Calculated properties

Calculations on an interstitial Ag atom (Agᵢ) in sinoite (Si₂ON₂) with r2SCAN (remark: this charge state isn't settled) yield a shortest Ag–O separation, defect charge -2 of 2.35 Å and a shortest Ag–Si separation, defect charge -3 of 2.49 Å.